Calculated properties

Crystal & Symmetry & Theory & Remark & Result \\
\hline
RuPS & P2_1/c, monoclinic & r2SCAN + spin-orbit coupling & The undoped crystal's own electrons and holes change the coefficient by 10 μV/K or more up to 10¹⁸ per cm³ at 600 K and up to 10¹⁹ at 900 K, and the second set's often at heavier doping and lower temperature too. Those values hang on the gap, and on giving electrons and holes the same relaxation time. r2SCAN usually makes a gap too narrow. HSE06 gives these bands a gap of 1.23 eV & σ/τ (undoped, best-conducting axis, 600 K) 0.022 ×10¹⁸ per Ω m s; σ/τ (undoped, best-conducting axis, 900 K) 0.35 ×10¹⁸ per Ω m s; second-highest principal conductivity over scattering time at 600 K without doping 0.0077 ×10¹⁸ per Ω m s; second-highest principal conductivity over scattering time at 900 K without doping 0.16 ×10¹⁸ per Ω m s; lowest principal conductivity over scattering time at 600 K without doping 0.0074 ×10¹⁸ per Ω m s; lowest principal conductivity over scattering time at 900 K without doping 0.13 ×10¹⁸ per Ω m s \\
wurtzite CdSe & - & r2SCAN + spin-orbit coupling & The undoped crystal's own electrons and holes change the coefficient by 10 μV/K or more up to 10¹⁸ per cm³ at 900 K, and the second set's often at heavier doping and lower temperature too. Those values hang on the gap, and on giving electrons and holes the same relaxation time. r2SCAN usually makes a gap too narrow. HSE06 gives these bands a gap of 1.45 eV & intrinsic σ/τ along the a axis at 600 K 0.00018 ×10¹⁸ per Ω m s; intrinsic σ/τ along the a axis at 900 K 0.0093 ×10¹⁸ per Ω m s; relaxation-time-normalized electrical conductivity of the undoped crystal parallel to the c axis at 600 K 0.00019 ×10¹⁸ per Ω m s; relaxation-time-normalized electrical conductivity of the undoped crystal parallel to the c axis at 900 K 0.0099 ×10¹⁸ per Ω m s \\
CaMgGe & P-62m & r2SCAN + spin-orbit coupling & The undoped crystal's own electrons and holes change the coefficient by 10 μV/K or more up to 10¹⁸ per cm³ at 300 K, up to 10¹⁹ at 600 K and up to 10²⁰ at 900 K, and the second set's often at heavier doping and lower temperature too. Those values, of which some even have their sign reversed, hang on the gap, and on giving electrons and holes the same relaxation time. r2SCAN usually makes a gap too narrow. HSE06 gives these bands a gap of 0.24 eV & 300 K conductivity-to-relaxation-time ratio (undoped) 0.16 ×10¹⁸ per Ω m s; 600 K conductivity-to-relaxation-time ratio (undoped) 0.87 ×10¹⁸ per Ω m s; 900 K conductivity-to-relaxation-time ratio (undoped) 2.3 ×10¹⁸ per Ω m s \\
K3BAs2 & C2/c, monoclinic & r2SCAN + spin-orbit coupling & - & σ/τ (undoped, best-conducting axis, 900 K) 0.00022 ×10¹⁸ per Ω m s; second-highest principal conductivity over scattering time at 900 K without doping 0.00010 ×10¹⁸ per Ω m s; lowest principal conductivity over scattering time at 900 K without doping 5.3e-05 ×10¹⁸ per Ω m s \\
Ti2FeNiSb2 & R3m & r2SCAN + spin-orbit coupling & The undoped crystal's own electrons and holes change the coefficient by 10 μV/K or more up to 10¹⁹ per cm³ at 900 K, and the second set's often at heavier doping and lower temperature too. Those values hang on the gap, and on giving electrons and holes the same relaxation time. HSE06 gives these bands a gap of 1.50 eV & intrinsic σ/τ along the a axis at 600 K 0.00055 ×10¹⁸ per Ω m s; intrinsic σ/τ along the a axis at 900 K 0.031 ×10¹⁸ per Ω m s; relaxation-time-normalized electrical conductivity of the undoped crystal parallel to the c axis at 600 K 0.00059 ×10¹⁸ per Ω m s; relaxation-time-normalized electrical conductivity of the undoped crystal parallel to the c axis at 900 K 0.032 ×10¹⁸ per Ω m s \\
CrN2 & P-6m2 & HSE06 + spin-orbit coupling & - & intrinsic σ/τ along the a axis at room temperature 0.00020 ×10¹⁸ per Ω m s; intrinsic σ/τ along the a axis at 600 K 0.053 ×10¹⁸ per Ω m s; intrinsic σ/τ along the a axis at 900 K 0.46 ×10¹⁸ per Ω m s; relaxation-time-normalized electrical conductivity of the undoped crystal parallel to the c axis at room temperature 0.00015 ×10¹⁸ per Ω m s; relaxation-time-normalized electrical conductivity of the undoped crystal parallel to the c axis at 600 K 0.040 ×10¹⁸ per Ω m s; relaxation-time-normalized electrical conductivity of the undoped crystal parallel to the c axis at 900 K 0.34 ×10¹⁸ per Ω m s \\
silver bismuth zirconium sulfide (AgBiZrS4) & Imma, orthorhombic & HSE06 + spin-orbit coupling & - & 900 K conductivity-to-relaxation-time ratio (undoped) 0.0021 ×10¹⁸ per Ω m s \\
BaLaCuTeS2 & Cmcm & HSE06 + spin-orbit coupling & - & 900 K conductivity-to-relaxation-time ratio (undoped) 0.00031 ×10¹⁸ per Ω m s \\
Cu2MgSnSe4 & I-4 & r2SCAN + spin-orbit coupling & The undoped crystal's own electrons and holes change the coefficient by 10 μV/K or more up to 10¹⁸ per cm³ at 300 K, up to 10¹⁹ at 600 K and up to 10²⁰ at 900 K, and the second set's often at heavier doping and lower temperature too. Those values, of which some even have their sign reversed, hang on the gap, and on giving electrons and holes the same relaxation time. r2SCAN usually makes a gap too narrow. HSE06 gives these bands a gap of 0.93 eV & intrinsic σ/τ along the a axis at room temperature 0.015 ×10¹⁸ per Ω m s; intrinsic σ/τ along the a axis at 600 K 0.38 ×10¹⁸ per Ω m s; intrinsic σ/τ along the a axis at 900 K 1.4 ×10¹⁸ per Ω m s; relaxation-time-normalized electrical conductivity of the undoped crystal parallel to the c axis at room temperature 0.014 ×10¹⁸ per Ω m s; relaxation-time-normalized electrical conductivity of the undoped crystal parallel to the c axis at 600 K 0.36 ×10¹⁸ per Ω m s; relaxation-time-normalized electrical conductivity of the undoped crystal parallel to the c axis at 900 K 1.2 ×10¹⁸ per Ω m s \\
BaAg2SnSe2S2 & C2 & HSE06 + spin-orbit coupling & - & σ/τ (undoped, best-conducting axis, 600 K) 7.7e-05 ×10¹⁸ per Ω m s; σ/τ (undoped, best-conducting axis, 900 K) 0.0048 ×10¹⁸ per Ω m s; second-highest principal conductivity over scattering time at 600 K without doping 6.3e-05 ×10¹⁸ per Ω m s; second-highest principal conductivity over scattering time at 900 K without doping 0.0039 ×10¹⁸ per Ω m s; lowest principal conductivity over scattering time at 600 K without doping 3.6e-05 ×10¹⁸ per Ω m s; lowest principal conductivity over scattering time at 900 K without doping 0.0022 ×10¹⁸ per Ω m s \\
Bi2Ge3Te6 & R-3m & HSE06 + spin-orbit coupling & - & intrinsic σ/τ along the a axis at room temperature 0.052 ×10¹⁸ per Ω m s; intrinsic σ/τ along the a axis at 600 K 1.0 ×10¹⁸ per Ω m s; intrinsic σ/τ along the a axis at 900 K 3.4 ×10¹⁸ per Ω m s \\
strontium phosphide (SrP2) & P2_1/c, monoclinic & HSE06 + spin-orbit coupling & - & 900 K conductivity-to-relaxation-time ratio (undoped) 0.00083 ×10¹⁸ per Ω m s \\